Computed values

## oxygen vacancy near the GeO2/Ge(001) interface, 4.8 Å into the amorphous GeO2 from interface 1, at a site bonded to 2 Ge
HSE06 results
remark: one site in one model; one charge is only metastable; this method missed its lab check; includes rebonding
vertical trap level E_T − E_V(Ge) for charge -1 → 0: 0.09 eV
E_relax after vertical transition (-1 → 0): 1.20 eV
mass-weighted distortion ΔQ (0/-1): 6.8 amu^½ Å